DFT results

clean monoclinic HfO₂(001) surface, C atom (bonded to 2 C and O) of intact adsorbed hexafluoroacetylacetone (enol), 0.95 nm⁻² coverage by r²SCAN ΔSCF on r²SCAN+rVV10 geometries (remark: its lab check passed, but had no case like this; the surface is metastable, as it has a lower form; at best metastable, as a reacted form is lower; a bond of the surface opens) -> C 1s core ionization energy (relative to the vacuum level of the surface with no adsorbate, calibrated using one experimental peak) 292.56 eV
dried amorphous SiO2, with strained, exposed Si and 1.4 free OH per nm², C atom (bonded to 2 H, C and Al; one of 3 alike) of intact adsorbed AlEt3, coverage 0.69 per nm² by r²SCAN ΔSCF on r²SCAN+rVV10 geometries (remark: its lab check passed, but had no case like this; one small patch, and a learned potential made the glass; the surface is metastable, as it has a lower form; at best metastable, as a reacted form is lower) -> C 1s core ionization energy (relative to the vacuum level of the surface with no adsorbate, calibrated using one experimental peak) 288.23 eV
AlN(10-10) slab with each top Al terminated by a single NH₂ and each top N by a single H, C atom (in C4H13N2Si; bonded to 3 H and N; one of 4 alike) of the adsorbed product of the step N-H* + SiH(NMe2)3 → N-SiH(NMe2)2* + HNMe2, 1.08 nm⁻² coverage by r²SCAN ΔSCF on r²SCAN+rVV10 geometries (remark: its lab check passed, but had no case like this; the product may have lower forms) -> C 1s core ionization energy (relative to the vacuum level of the surface with no adsorbate, calibrated using one experimental peak) 290.15 eV
hydroxylated m-ZrO₂(-111) at a bridging OH coverage of 4.5 nm⁻², C atom (bonded to 3 H and C; one of 4 alike) of intact adsorbed Zr(NEtMe)4, 0.75 nm⁻² coverage by HSE06 ΔSCF on r²SCAN+rVV10 geometries (remark: its lab check passed, but had no case like this; a bond of the surface opens) -> C 1s core ionization energy (relative to the vacuum level of the surface with no adsorbate, calibrated using one experimental peak) 289.38 eV